First-principles data

| formula | space group | method | result |
|---|---|---|---|
| HgPbI2 | R3m, rhombohedral | r²SCAN shifted to the HSE06 gap + spin-orbit coupling | n(E ⊥ c) at 589 nm 3.05; refractive index at 589 nm for light polarized along c 3.20 |
| Cr12Ga2Zn3S24 | I-4m2, tetragonal | r²SCAN shifted to the HSE06 gap | n(E ⊥ c) at 589 nm 3.26; refractive index at 589 nm for light polarized along c 3.21 |
| RaFe2S3 | Amm2 | r²SCAN shifted to the HSE06 gap | n (E ∥ a, λ = 589 nm) 3.89; RI at 589 nm (along b) 3.56; refractive index at 589 nm for light polarized along c 2.65 |
| Sn2BaO3 | C2/m, monoclinic | r²SCAN+rVV10 shifted to the HSE06 gap | principal refractive index at 589 nm (axis nearly normal to the ab plane) 2.56; RI at 589 nm (along b) 2.80; 589 nm refractive index along an indicatrix axis inclined at 4° to a 3.38 |
| Be8BaAs6 | R-3, rhombohedral | r²SCAN shifted to the HSE06 gap | n(E ⊥ c) at 589 nm 3.43; refractive index at 589 nm for light polarized along c 3.37 |
| Pb3S2Cl2 | C2/m, monoclinic | r²SCAN shifted to the HSE06 gap + spin-orbit coupling | 589 nm refractive index along an indicatrix axis inclined at 15° to a 2.53; RI at 589 nm (along b) 2.74; refractive index at 33° from [001] at a wavelength of 589 nm 3.26 |
| Bi2NaCl7 | P-1, triclinic | r²SCAN+rVV10 shifted to the HSE06 gap | 589 nm refractive index along an indicatrix axis inclined at 23° to a 2.10; refractive index at 29° from [001] at a wavelength of 589 nm 2.12; real part of the refractive index at 589 nm with the electric field 3° off the b axis 2.12 |
| AuCoNa4O5 | Cmcm, orthorhombic | r²SCAN+U shifted to the HSE06 gap | n (E ∥ a, λ = 589 nm) 1.94; RI at 589 nm (along b) 1.97; refractive index at 589 nm for light polarized along c 2.03 |
| CuSrSbS3 | Pbam, orthorhombic | r²SCAN shifted to the HSE06 gap | n (E ∥ a, λ = 589 nm) 2.86; RI at 589 nm (along b) 2.85; refractive index at 589 nm for light polarized along c 2.84 |
| NiAg2Cl4 | Cmmm, orthorhombic | r²SCAN+U shifted to the HSE06 gap | n (E ∥ a, λ = 589 nm) 1.95; RI at 589 nm (along b) 1.94; refractive index at 589 nm for light polarized along c 1.94 |
| CeSr2NaS4 | P2/m, monoclinic | r²SCAN+rVV10 shifted to the HSE06 gap | 589 nm refractive index along an indicatrix axis inclined at 43° to a 2.05; RI at 589 nm (along b) 2.07; refractive index at 24° from [001] at a wavelength of 589 nm 2.12 |
| MnC2O4·2H2O | C2/c, monoclinic | r²SCAN+U+rVV10 shifted to the HSE06 gap | 589 nm refractive index along an indicatrix axis inclined at 4° to a 1.50; principal refractive index at 589 nm (axis nearly normal to the ab plane) 1.62; RI at 589 nm (along b) 1.78 |